Simulation summary

Si(100)-(2×1), with one OH and one H on each dimer, and every OH on the same side of the row, surface Si atom (bonded to 3 Si, and to Ru of the adsorbate; 3.0 Å below the adsorbate-free surface's top heavy atom) beside reacted RuO4 (split into O2Ru (on Si) and 2 × O (on Si)), coverage 0.85 per nm² by PBEsol ΔSCF on r2SCAN+rVV10 geometries (remark: its lab check passed, but had no case like this; other products may be lower) => core-level Si 2p3/2 binding energy (from the vacuum level of the adsorbate-free surface, calibrated to one measured line) 103.04 eV, core-level Si 2p3/2 binding-energy shift (relative to the substrate's own line) -0.67 eV